Computed values

pristine InP (110) facet, C atom (bonded to H and 2 C) of intact adsorbed hexafluoroacetylacetone (enol), coverage 0.68 per nm²
functional: r2SCAN ΔSCF on r2SCAN+rVV10 geometries
remark: not checked against measurements
C 1s CLS (ref. C bonded to H and 2 C in Hhfac gas): -2.73 eV
initial-state part of the C 1s shift (relative to C bonded to H and 2 C in gaseous Hhfac): -0.80 eV
final-state (screening) part of the C 1s shift (relative to C bonded to H and 2 C in gaseous Hhfac): -1.93 eV

C-type Y2O3, defect pair of a Hf substitutional on Y and a Zr substitutional on Y (Hf_Y–Zr_Y), charge +1, spin 1/2, on the Y site with 6 O at a mean 2.28 Å and the Y site with 6 O at a mean 2.28 Å, about C1 symmetry, nucleus: O with 1 Hf at 2.09 Å, 1 Zr at 2.21 Å and 2 Y at 2.37 to 2.44 Å, 2.21 Å from the atom with the most spin
functional: DD-PBE0 on HSE06 geometries
isotropic part of the ¹⁷O hyperfine tensor: -13.6 MHz
uniaxial hyperfine constant b of the oxygen-17 nucleus (A∥ = a + 2b): -4.19 MHz
¹⁷O C_Q: 0.85 MHz
net unpaired spin inside the atomic Voronoi polyhedron: 0.075 electrons

the aqueous equilibrium [Ce(H2O)8]³⁺ + C6H6NO6³⁻ ⇌ [Ce(C6H6NO6)(H2O)5] + 3 H2O, ligand, in any protonation state: nitrilotriacetate
functional: ωB97M-V/SMD//B3LYP-D4 with no outer waters
remark: this method missed its lab check; the method's mean absolute error on like measurements is 9.3 log units
common logarithm of the equilibrium binding constant at 25 °C: 29.3
standard molar Gibbs energy of reaction at 25 °C: -167.4 kJ mol⁻¹

diamond cubic Si, defect pair of substitutional Pt and substitutional Se (Pt_Si–Se_Si), net spin 1 μB at charge +1 and 2 μB at charge 0
functional: DD-r2SCAN
remark: the spin is unsure; such values missed their lab check
reorganisation energy λ for q = +1, starting at the q = 0 equilibrium geometry: 0.13 eV
Huang–Rhys factor in charge state +1, starting from the geometry of charge state 0: 6.0
effective vibrational energy ħΩ of the charge +1 state along the +1/0 configuration coordinate: 21 meV
reorganisation energy λ for q = 0, starting at the q = +1 equilibrium geometry: 0.12 eV
Huang–Rhys factor in charge state 0, starting from the geometry of charge state +1: 5.9
effective vibrational energy ħΩ of the charge 0 state along the +1/0 configuration coordinate: 20 meV

reaction [Co(C2H3N3)2(H2O)4]²⁺ ⇌ [Co(C2H2N3)(C2H3N3)(H2O)4]⁺ + H⁺ in aqueous solution, ligand, in any protonation state: 1,2,4-triazole
functional: r2SCAN-D4/SMD//B3LYP-D4 with 12 explicit outer waters
remark: the same calculation in ωB97M-V/SMD missed its lab check; the method's mean absolute error on like measurements is 2.6 log units
−log K_a at 25 °C: 5.9

Al on Si's site near the interface of SiO2 on the polar faces of Al0.25Ga0.75N, 1.7 Å into the amorphous SiO2 from interface 1, the metal face, (0001), of Al0.25Ga0.75N against SiO2, at a site bonded to 4 O, Fermi level at the VBM of Al0.25Ga0.75N, against fcc Al and Si
functional: HISS
remark: one site in one model; a hybrid's energy for a metal is a doubtful reference; not checked against measurements
formation energy for a defect charge of +1: 1.41 eV
formation energy for a defect charge of 0: 2.48 eV
formation energy for a defect charge of -1: 3.74 eV

H_i in a-In-Hf-Zn-O (In:Hf:Zn = 3:1:2), 145-atom sample no. 4
functional: DFT (r2SCAN)
remark: a learned potential made the glass; not checked against measurements
site-averaged energy over all O sites above the lowest-energy form found, q = +1: 0.84 eV
standard deviation of the energy over all O sites, charge +1: 0.37 eV

N2H4/Ir(100)
functional: rev-vdW-DF2
remark: this method missed its lab check
surface binding energy of the adsorbate, E_b (negative if bound): -1.96 eV
formation energy referenced to gas-phase NH3 and H2: -0.07 eV

MoBr3* → MoBr2* + Br* on Si-terminated Mo3Si(110) with 17.7 Si/nm² preadsorbed, 1.35 nm² cell
functional: harmonic transition-state theory on rev-vdW-DF2
remark: this method missed its lab check on clean surfaces' barriers; the surface itself rearranges; an adsorbed state may be short-lived; the search may have missed a lower arrangement of the layer
log₁₀ of the forward rate constant k_f (s⁻¹) at 200 °C: 10.7
log₁₀ of the forward rate constant k_f (s⁻¹) at 300 °C: 11.0
log₁₀ of the forward rate constant k_f (s⁻¹) at 400 °C: 11.2

α-cristobalite SiO2(101) at a hydroxyl coverage of 4.9 nm⁻² (one OH per silanol Si), reaction O-Hf(C5H5)(NMe2)2* + O → O-HfO(C5H5)(NMe2)* + NMe2 (ligand's substitution by a radical; following O-H* + HfCp(NMe2)3 → O-Hf(C5H5)(NMe2)2* + HNMe2; the grafted Hf is bonded to one O of the surface), 1.63 nm² cell
functional: r2SCAN+rVV10
remark: not checked against measurements
overall reaction energy ΔE (isolated reactants → isolated products): -2.47 eV

θ-Al2O3 (space group #12), Ca at an interstitial site (Ca_i), in the lowest form on its migration path
functional: DFT (PBEsol)
remark: not checked against measurements
charge-state +2 relaxation volume, Fermi level pinned to the valence band edge: 17.9 Å³
Ω_rel for q = +2 with E_F at the conduction-band minimum: 32.2 Å³

clean (-111) face of HfO2 in the monoclinic phase, O atom (bonded to C; one of 3 alike) of intact adsorbed dicobalt hexacarbonyl tert-butylacetylene, coverage 0.76 per nm²
functional: HSE06 ΔSCF on r2SCAN+rVV10 geometries
remark: not checked against measurements; at best metastable, as a reacted form is lower; less sure, as electrons probably drifted into a level that the hole pulls down
core-level O 1s binding-energy shift (relative to O bonded to C in gaseous CCTBA): -1.18 eV

interstitial O2 in a-InGaZnO with In:Ga:Zn = 2:1:3, at a site beside a void where it rests at charge 0 as a triplet O2 molecule, with O bonded to Zn at 2.36 Å, Zn at 2.43 Å, and O bonded to Zn at 2.20 Å, Fermi level at the conduction band minimum, against O2 gas
functional: DD-PBE0
remark: a learned potential made the glass; not checked against measurements, and a related check on crystals missed; without dispersion; one site in one model
energy of formation for charge state -1: 1.10 eV

RP Ba3Hf2O7, (001) film at -2% biaxial strain, space group Ccce, the ideal Ruddlesden-Popper cell's axes a ≤ b, single domain at 0 K and fixed strain
functional: r2SCAN+rVV10 with PBEsol's Born charges and ε∞
remark: not checked against measurements; its symmetry isn't settled
relative permittivity normal to the film between −1 and +1 MV/cm: 24.4
induced out-of-plane polarisation at a field of 1 MV/cm: 2.07 μC/cm2
stored energy density at an out-of-plane field of 1 MV/cm: 1.03 J/cm³

wurtzite GaN, defect pair of a Sc substitutional on Ga and Be at an interstitial site (Sc_Ga–Be_i), charge +2, atom: N with 1 Be at 1.63 Å, 3 Ga at 2.02 to 2.03 Å and 1 Sc at 2.16 Å, 1.6 Å from the defect
functional: PBEsol ΔSCF on r2SCAN geometries
remark: such values missed their lab check
ΔE_B(N 1s) relative to the perfect crystal: 1.08 eV

Au diffusion along the coincidence-site-lattice interface between Rh(111) and O-terminated α-quartz SiO2(0001), matched at 13:4 surface cells, rotated by 13.9°, SiO2 strained by -1.5% and -1.5%
functional: DFT (r2SCAN)
remark: this method missed its lab check; an idealized interface
Au–V pair migration energy along [-101] (Rh sites): 2.57 eV
Au–V pair migration energy along [1-21] (Rh sites): 2.57 eV
diffusion barrier of the Au interstitial or interstitialcy along [-101]: 2.51 eV
diffusion barrier of the Au interstitial or interstitialcy along [1-21]: 2.51 eV

the reaction ZrBr3* → ZrBr2* + Br* on Al-terminated D023-ZrAl3(110)
functional: optB88-vdW//rev-vdW-DF2
remark: the same calculation in rev-vdW-DF2 missed its lab check
barrier height from the adsorbed reactant to the transition state: 0.27 eV

amorphous In-Zn mixed oxide with a molar In-to-Zn ratio of 1:5, O atom (bonded to 1 In and 2 Zn; 2.93 Å from the defect) at interstitial H (charge -1; as H on metal; nearest metals Zn at 1.7 Å, Zn at 1.7 Å, Zn at 2.1 Å, Zn at 2.6 Å and In at 3.1 Å)
functional: HSE06 on r2SCAN geometries
remark: such values missed their lab check; a learned potential made the glass; usually not the lowest form at this charge
C_Q (e²qQ/h) of ¹⁷O: 4.39 MHz

Ru1 Si1 (space group #221), freestanding 1.77 nm (111) film, 21 atomic layers, both faces Si-terminated, 300 K, current along [1-21]
functional: PBEsol on rescaled r2SCAN geometries
remark: not checked against measurements
ballistic conductance normalised to width: 11.2 G₀/nm
Sharvin conductance per unit area: 0.491 ×10¹⁵ S/m²
ratio of ballistic conductance per cross-sectional area to that of the bulk: 1.08
(σ/τ)/(σ/τ)_bulk at equal constant τ: 0.822

rutile GeO2, O vacancy, neutral, 1e20 defects/cm³
functional: PBEsol (partly with r2SCAN force constants) + T-matrix and Boltzmann transport
remark: the same calculation in r2SCAN missed its lab check; a lower structure may have been missed; this charge state may not be the stable one
avg. phonon-defect relaxation rate 1/τ_def (f = 1.5 THz): 2.3 ns⁻¹
avg. phonon-defect relaxation rate 1/τ_def (f = 2 THz): 11 ns⁻¹
avg. phonon-defect relaxation rate 1/τ_def (f = 3 THz): 180 ns⁻¹
avg. phonon-defect relaxation rate 1/τ_def (f = 4 THz): 77 ns⁻¹
avg. phonon-defect relaxation rate 1/τ_def (f = 6 THz): 63 ns⁻¹
avg. phonon-defect relaxation rate 1/τ_def (f = 8 THz): 80 ns⁻¹

Hf1 O4 Zr1 (space group #7), defect pair of an Y substitutional on Hf and an Y substitutional on Zr (Y_Hf–Y_Zr), polar orthorhombic phase, Hf and Zr in alternate (001) planes, charge -1, spin 1/2, about C1 symmetry, nucleus: O with 2 Hf at 2.05 to 2.28 Å and 1 Zr at 2.18 Å, 2.36 Å from the atom with the most spin
functional: DD-PBE0 on HSE06 geometries
remark: this charge is never the stable one
isotropic part of the ¹⁷O hyperfine tensor: -35.2 MHz
uniaxial hyperfine constant b of the oxygen-17 nucleus (A∥ = a + 2b): -44.4 MHz
¹⁷O C_Q: -4.35 MHz
net unpaired spin inside the atomic Voronoi polyhedron: 0.271 electrons

beta-Ga2O3, defect pair of a F substitutional on O and a Zn substitutional on Ga (F_O–Zn_Ga), charge +1, spin 1/2, on the Ga site with 4 O at a mean 1.84 Å and the O site with 3 Ga at a mean 1.91 Å, about C1 symmetry, nucleus: Ga with 4 O at 1.82 to 1.88 Å, 3.21 Å from the atom with the most spin
functional: hybrid DFT (HSE06)
remark: the isotropic part lacks core polarization
⁶⁹Ga A-tensor eigenvalue of least magnitude: -28.7 MHz
intermediate-magnitude principal value of the ⁶⁹Ga hyperfine tensor: -30.2 MHz
gallium-69 hyperfine parameter along the principal axis of strongest coupling: -30.7 MHz

a single Co adatom on two layers of pseudomorphic Zn on Cu(111)
functional: r2SCAN+rVV10
remark: this method missed its lab check on metal adatoms; the added element's arrangement is assumed
adatom adsorption energy, E_ads = E(slab+atom) − E(slab) − E(atom): -2.474 eV

hexagonal La2O3 (space group #164), Ti substitutional on La (Ti_La), charge -1
functional: DFT (r2SCAN)
remark: the ground state's spin is unsure
average net Bader charge of 2 lanthanum atoms at a distance of 3.9 Å from the defect centre: 2.10 e
Bader partial charge q on one oxygen atom lying 3.9 Å from the defect center: -1.37 e
Bader partial charge q on one lanthanum atom lying 4.6 Å from the defect center: 2.08 e
Bader partial charge q on one lanthanum atom lying 4.7 Å from the defect center: 2.08 e

the reaction Co(acac)3* → Co(acac)2* + acac* on Si-terminated CoSi2(111) precovered with 6.1 H per nm², 1.49 nm² cell, acac: acetylacetonate
functional: harmonic transition-state theory on rev-vdW-DF2
remark: this method missed its lab check on clean surfaces' barriers; DFT didn't follow the whole path; may be too fast, as any rise to the separated fragments isn't counted
log₁₀ of the forward rate constant k_f (s⁻¹) at 200 °C: 4.4
log₁₀ of the forward rate constant k_f (s⁻¹) at 300 °C: 6.1
log₁₀ of the forward rate constant k_f (s⁻¹) at 400 °C: 7.4
decadic logarithm of the reactive sticking coefficient at 300 °C in the absence of blocking by the layer: -9.2

SrZrO3 perovskite with 1 Sr on Zr sites and 1 oxygen vacancy per 8 f.u., lowest arrangement found, stress-free, space group P1, pseudocubic axes a ≤ b ≤ c, single domain at 0 K and fixed strain
functional: r2SCAN+rVV10 with PBEsol's Born charges and ε∞
remark: this method missed its lab check; the cell is polar, so this may be a frozen ferroelectric's response
minimum principal static relative permittivity: 29.2
second-largest principal static dielectric constant: 31.7
largest principal component of the total (electronic + ionic) static dielectric tensor: 35.3

RhH(CO)4* → Rh(CO)4* + H* on Rh(111) precovered with 7.9 O/nm², 1.01 nm² cell
functional: RPBE//rev-vdW-DF2
remark: the layer rearranges into a higher form than its reference, and a lower one may exist; the search may have missed a lower arrangement of the layer; the saddle is mainly another motion than the bond's breaking; it binds differently on the clean surface; the clean surface's value is doubtful
TS energy shift, covered minus clean surface, gas-referenced: 2.51 eV

gas-phase ligand exchange Pt(CH3)3Cp + AlH3 → PtH(CH3)3 + AlH2Cp
functional: ωB97X-D3(BJ)
remark: a species has a lower, rearranged form
ΔS_rxn at 298 K and 1 bar: 41.5 J/(mol K)

amorphous Ga-Zn mixed oxide with a molar Ga-to-Zn ratio of 2:1, O atom (neighbours Ga at 1.84 Å (which has 4 O), Ga at 1.85 Å (5 O), Zn at 2.09 Å (4 O)), defect-free, quenched sample 4, 1 eV broadening, energy scale calibrated to ZnO's measured peak
functional: r2SCAN with a full core hole
remark: not checked against measurements; a learned potential made the glass
O K-edge XAS peak cross-section (1st of 3 peaks): 1.06 Mb
O K-edge absorption cross section at the 2nd of 3 peaks: 0.73 Mb
O K-edge XANES peak cross-section (peak 3 of 3): 0.47 Mb

reaction Ni(cyclo[CCHCHCHCH])(Cp)* → Ni(Cp)* + cyclo[CCHCHCHCH]* on Ni/Si-terminated NiSi(010) (axes b < a < c)
functional: rev-vdW-DF2
remark: the surface itself rearranges; the barrier may be far too high, as the path may not begin at the reactant's lowest pose
stretched Ni-C bond length in the TS geometry (bond breaking): 2.58 angstrom
rigid-slab imaginary frequency at the first-order saddle point, given as a positive number: 76 cm^-1
Bader charge on the adsorbate in the transition state (net): -1.70 e
zero-point vibrational energy correction to the forward reaction barrier: -0.03 eV

amorphous phase of As2Se3, one NH3 molecule, at one cell's bottleneck, centred 2.27 Å from the nearest atom of the undisturbed glass, closest contact H to Se 2.64 Å, at the transition state
functional: r2SCAN+rVV10
remark: a learned potential made the glass; a lower path may be missing
net Bader charge on the molecule: -0.03 e
largest bond distance within the molecule: 1.021 angstrom
max. atomic displ. (host atoms): 1.11 angstrom
E_strain (glass): 0.48 eV

monoclinic ZrO2 (space group P21/c), Pd on Zr's site, net spin 1 μB at charge -1 and 0 μB at charge -2, in a metastable form at charge -1
functional: HISS + one-dimensional multiphonon theory with HSE06 coupling
remark: the carrier changes its orbital on the way; the host also self-traps holes; from an extrapolated curve; other routes probably dominate; such values missed their lab check badly, and real capture can be far faster
σ_p (direct multiphonon, 300 K, q = -2): 1.3e-18 cm²